DFT results

CmPt2 (space group Fd-3m); LDA; min. optical phonon freq. at Γ (imag. as negative): 44.35 1/cm
Lu2Co3NiSi4 (space group C222); PET-OMat-S (machine-learned potential); min. optical phonon freq. at Γ (imag. as negative): 88.18 1/cm